Calculated properties

| Formula | System | Theory | Remark | Result |
|---|---|---|---|---|
| clean NiSi(010) (Pnma setting, b the shortest axis) | O atom (bonded to C, and to Si of the surface) of intact adsorbed acetic acid, surface coverage 0.89 nm⁻² | PBEsol ΔSCF on r2SCAN+rVV10 geometries | its lab check passed, but had no case like this; the thin slab distorts; the surface is metastable, as it has a lower form; at best metastable, as a reacted form is lower | EB(O 1s) (EF = 0, calibrated to one experimental line) 531.75 eV |
| amorphous fluorinated silicon oxide (SiOF) with 7 at.% fluorine (simulation cell Si36F8O68) | reaction Si-F + H2 → Si-H + HF of one molecule with one Si-F bond, one typical 1.58 Å bond, first coordination shell of the target Si: 1 × F at 1.58 Å and 3 × O at 1.60, 1.61, 1.61 Å, leaving F 1-fold coordinated by Si | r2SCAN+rVV10 | the glass is a bond-switching model | calculated Γ-point band gap of the cell before the molecule is introduced 6.45 eV; calculated Γ-point electronic gap of the cell in the initial state (molecule in place, not yet reacted) 6.50 eV; calculated gamma-point energy gap of the simulation cell at the TS geometry 6.47 eV; calculated band gap Eg of the simulation cell (Γ point, product) 6.49 eV |